DFT results

| Formula | Space group | System | Method | Remark | Result |
|---|---|---|---|---|---|
| MoP | P-6m2 | F trapped at a vacancy of Mo, F next to 2 Mo and 4 P, including the vacancy's formation, F taken from F2 gas, removed Mo referred to the pure element | DFT (r2SCAN) | not checked against measurements | heat of solution without zero-point correction 0.92 eV; dissolution energy including zero-point vibrational energy 0.95 eV |
| CoSi | #198 | V_Si–B complex, 7 Co and 6 Si around B, counting Si vacancy formation relative to pure Si, B chemical potential set by its α-rhombohedral phase | DFT (r2SCAN) | not checked against measurements | heat of solution without zero-point correction 1.65 eV |